Calculated properties

Compound & Symmetry & System & Functional & Remark & Defect formation energy E^f for a mid-gap Fermi level [eV] & Ground-state defect charge for E$_F$ − E$_V$ = E$_g$/2 [e] \\
\hline
B$_4$C & Cm, monoclinic & As interstitial, chemical potentials referenced to the elemental phases & rev-vdW-DF2 with HSE06 band edges & a lower state may be missing; not checked against measurements & 8.01 & -1 \\